Formula  Case  Functional  Remark  Energy of the transition state relative to the neutral site alone and a free H atom [eV]
a regular Si-O bond near the interface of amorphous Y2O3 on amorphous SiO2  0.7 Å into the amorphous SiO2 from interface 1, total charge 0, reaction: among the atoms of Si-O + a free H atom, a step that breaks Y-O, Y-O and Si-O and forms Y-O, Y-O, Y-O and O-H  LC-ωPBE  one path at one site in one model; a more direct path may be much lower; an end point may not be fully relaxed; may include a change elsewhere in the stack; not checked against measurements  1.75